Calculated properties

| compound | case | functional | min. Hirshfeld spin population of one OCH3 group | maximum Hirshfeld spin population on a single methoxide ligand |
|---|---|---|---|---|
| gaseous MoCp2(OMe)2⁺ | doublet, cation of: bis(cyclopentadienyl)dimethoxomolybdenum | ωB97X-D3(BJ) | 0.09 | 0.13 |
| gaseous SnH(OMe)3⁻ | doublet, anion of: hydridotrimethoxotin | ωB97X-D3(BJ) | 0.03 | 0.19 |
| gaseous BMe(OMe)2⁺ | doublet, cation of: dimethoxy(methyl)borane | ωB97X-D3(BJ) | 0.03 | 0.91 |
| gaseous TiCl(OMe)3⁺ | doublet, cation of: chlorotrimethoxotitanium | ωB97X-D3(BJ) | 0.03 | 0.96 |
| gaseous Si(nPr)(OMe)2 | name: dimethoxo(propyl)silicon | ωB97X-D3(BJ) | 0.09 | 0.10 |
| gaseous AlH(OMe)2⁺ | doublet, cation of: hydridodimethoxoaluminium | ωB97X-D3(BJ) | 0.03 | 0.95 |
| gaseous SiCl(OMe)3⁺ | doublet, cation of: chlorotrimethoxysilane | ωB97X-D3(BJ) | 0.02 | 0.82 |
| gaseous GeH2(OMe)2⁺ | doublet, cation of: dimethoxygermane | ωB97X-D3(BJ) | 0.00 | 0.96 |